Simulation summary

[r²SCAN+rVV10] organosilicate glass (SiCOH) with 25% of the bridging O atoms replaced by CH₂ (Si₃₂C₁₆O₄₈H₃₂ supercell), reaction Si-O + HCl → Si-Cl + H-O of one molecule with one Si-O bond, reaction product for one scissile bond of 1.63 Å, chosen for a low-energy TS, Si under attack linked to 2 O and 2 C, leaving-group O linked to 2 Si at 134° to that bond (remark: the glass is a bond-switching model; the attacked bond doesn't fully break): d(Si–O) between the attacked and leaving atoms = 1.81 Å, Si(attacked)–Cl(molecule) distance = 2.38 Å, d(Cl_molecule–H_transferred) = 3.65 Å, d(O_leaving–H_transferred) = 0.98 Å